Calculated properties

formula & symmetry & case & method & result & experiment \\
\hline
scandium silicide Sc$_3$Si$_5$ & P1 & - & GGA-PBEsol & mean density of states in a window of roughly ±0.4 eV centred on E$_F$ 0.308 states/eV per atom & - \\
ZrCuAl & P31m & - & r²SCAN & mean density of states in a window of roughly ±0.4 eV centred on E$_F$ 0.451 states/eV per atom & - \\
Pd7InSb2As2 & C2/m & neutral Sb interstitial, 48-atom cell & GGA-PBEsol & mean density of states in a window of roughly ±0.4 eV centred on E$_F$ 0.343 states/eV per atom & - \\
hafnium platinum selenide HfPt$_4$Se$_{10}$ & P$\bar{3}$m1 & neutral Se vacancy defect (VSe) (site 1 of 5), 45-atom cell & SOGGA & mean density of states in a window of roughly ±0.4 eV centred on E$_F$ 0.250 states/eV per atom & - \\
Fe4Te3SeS4 & Cm & - & mBEEF & mean density of states in a window of roughly ±0.4 eV centred on E$_F$ 0.423 states/eV per atom; mixing energy relative to FeSeS and FeTeS in the P2/m structure 21.07 meV/atom & - \\
Nb$_3$AsTe$_3$ & P6$_3$/m & I atom occupying a Te lattice site (ITe), 1 in 18 & HSE & mean density of states in a window of roughly ±0.4 eV centred on E$_F$ 0.296 states/eV per atom & - \\
manganese telluride MnTe$_2$ & Cmcm & - & MS0 & mean density of states in a window of roughly ±0.4 eV centred on E$_F$ 0.259 states/eV per atom; maximum local spin moment 3.585 μ_B & MnTe2 (pyrite, Pa-3): ordered moment = 5 μB (for Mn) \\
B20 PdAl & - & Zn atom occupying a Pd lattice site (ZnPd), 1 in 16 & r²SCAN-L & mean density of states in a window of roughly ±0.4 eV centred on E$_F$ 0.181 states/eV per atom & - \\